Calculated properties

| formula | symmetry | theory | result |
|---|---|---|---|
| Mo5 Re3 | Im-3m, no. 229 | r2SCAN meta-GGA | calculated E_gap 0.00 eV |
| cooperite (PtS) | - | a calculation of effective masses (r2SCAN on HSE06's structure, without spin-orbit coupling) | smallest principal effective mass of holes 0.63 m_e; largest principal effective mass of holes 2.91 m_e; vertical energy spacing from the valence band edge to the next band below 0.00 eV; minimum energy separation to the next conduction band for states near the CBM 0.85 eV; closest approach in energy of the top valence band to the next lower band around the VBM 0.00 eV |
| Pd2 Te1 | Fm-3m, no. 225 | r2SCAN meta-GGA | net spin moment 0.00 μB/atom |
| YSc2Se3I3 | Pmmn | r2SCAN+rVV10 | calculated E_gap 1.95 eV |
| KCuCl2 | I-42m | r2SCAN meta-GGA | formation energy -1.40 eV/atom |
| RhSb | Pnma | r2SCAN meta-GGA | bulk resistivity at room temperature 31.5 μΩ cm |
| α-LiNH₂ | - | r2SCAN meta-GGA | optical dielectric constant 2.60; lowest optical phonon frequency at Γ 118 cm^-1; highest zone-centre vibrational frequency including the LO shift 3508 cm^-1; mean wavenumber of the polar vibrational modes 337 cm^-1 |
| B6 K1 | Pm-3m, no. 221 | linear response in PBEsol | electron-phonon coupling strength 0.30 |